zinc-blende Si0.5Ge0.5 [F-43m], Mn in an interstitial position, an ordered alloy, charge +2, spin 5/2, about Td symmetry, nucleus: Ge with 4 Si at 2.40 to 2.47 Å and 1 Mn at 2.83 Å, 2.83 Å from the atom with the most spin, mean of 6 alike; r²SCAN on HSE06 geometries; N↑ − N↓ in the atom's Voronoi cell 0.040 electrons
initially bare TiN(100), then modified (N replaced by 3 F: 5.6 per nm²), recoil ejection of F from the surface, kick along the outward normal to the F atom, which has 3 F-Ti bonds to the surface and lies 2.81 Å below the highest atom, 0.71 nm² cell at 0 K; r²SCAN+rVV10 on r²SCAN geometries (remark: not checked against measurements); neutral F removal energy at frozen geometry 6.81 eV
ordered Mg0.125Zn0.875Se [F-43m], Bi replacing Mg, atomically ordered alloy; DD-RSH-CAM; dNN(Bi–Se) at q = +1 2.75 Å; Bi off-site displacement, q = +1 0.06 Å; dNN(Bi–Se) at q = 0 2.74 Å; Bi off-site displacement, q = 0 0.78 Å
amorphous indium gallium zinc oxide with an atomic ratio of In:Ga:Zn = 1:4:1, Ga atom (bonded to 5 O; 2.80 Å from the defect) at interstitial H (charge -1; as H on metal; nearest metals Ga at 1.7 Å, Zn at 1.8 Å, Ga at 2.8 Å, Ga at 3.0 Å and Ga at 3.1 Å); r2SCAN (remark: such values missed their lab check; a learned potential made the glass; usually not the lowest form at this charge); ⁷¹Ga quadrupolar coupling constant C_Q -14.5 MHz; quadrupolar asymmetry 0.69
amorphous indium gallium zinc oxide with an atomic ratio of In:Ga:Zn = 1:3:2, O atom (bonded to 1 In and 2 Ga; 3.39 Å from the defect) at interstitial H (charge -1; as a hydroxyl; nearest metals Ga at 2.3 Å, Zn at 2.5 Å, Zn at 3.0 Å, In at 3.2 Å and Zn at 3.4 Å); r2SCAN (remark: such values missed their lab check; a learned potential made the glass; metals trap two of the electrons, and in HSE06 such forms are almost never as stable as charge +1); ¹⁷O NMR quadrupolar coupling parameter C_Q -3.80 MHz; quadrupolar asymmetry 0.82
cubic Y2O3 [Ia-3], vacancy of Y, on the Y site with 6 O neighbours at a mean 2.28 Å, net spin 1 μB at charge -2 and 0 μB at charge -3; HSE06 (remark: one charge is never the lowest (negative U)); transition level ε(-2/-3) measured from the VBM 1.58 eV; transition level ε(-2/-3) measured down from the CBM 4.08 eV
the gas-phase dissociation Co(CO)(NO)(CNMe) → Co(CO)(NO) + CNMe, CNMe: methyl isocyanide; CCSD(T)//ωB97X-D3(BJ) (remark: not checked against measurements; some of this molecule's thresholds have a large triples correction); bond dissociation energy at 0 K 1.87 eV
interstitial Be in amorphous Mo2C, largest-void insertion with ionic relaxation, mean of the per-site values; r2SCAN (remark: a learned potential made the glass); magnetic moment of Be at the saddle point of the lowest-barrier hop 0 μB; nearest-neighbour distance of Be at the saddle point of the lowest-barrier hop 1.84 Å
wurtzite GaN [P63mc], complex of Mn replacing Ga and Cd replacing Ga, charge +1, spin 1, about Cs symmetry, nucleus: Mn with 4 N at 1.74 to 1.83 Å, part of the defect and with the most spin; PBEsol on HSE06 geometries; N↑ − N↓ in the atom's Voronoi cell 1.758 electrons
the reaction Si2Cl6* → 2 SiCl3* on Si-terminated PtSi(011) (axes b < a < c) precovered with 5.7 Cl per nm², 1.58 nm² cell; harmonic transition-state theory on r²SCAN+rVV10//rev-vdW-DF2 (remark: the same calculation in rev-vdW-DF2 missed its lab check on clean surfaces' barriers; the surface itself rearranges; the layer rearranges into a higher form than its reference, and a lower one may exist; a lower path, on which other bonds change too, may exist; may be too fast, as any rise to the separated fragments isn't counted); log10 of the forward rate coefficient in s⁻¹ at 200 °C -30.7; log10 of the forward rate coefficient in s⁻¹ at 300 °C -23.3; log10 of the forward rate coefficient in s⁻¹ at 400 °C -18.1
the reaction [CH3][N]1[Si]2[N]([CH3])[C]12[CH3]* → cyclo[C(CH3)N(CH3)SiN(CH3)]* on Co(0001); optB88-vdW//rev-vdW-DF2 (remark: not checked against measurements); reaction energy with each species adsorbed separately 0.35 eV
AlAs [F-43m], knocked-on aluminum atom, struck atom bonded to 4 As, 11.9 eV transferred, single event, 144 atoms per cell, 0 K, initial momentum ~3° off [110] and 38° off the direction to a bonded atom, Al lying 4.0 Å downrange at a lateral offset of 0.2 Å; HSE06 on r²SCAN geometries (remark: not checked against measurements); trajectory's peak potential energy above that of the defect-free crystal 10.55 eV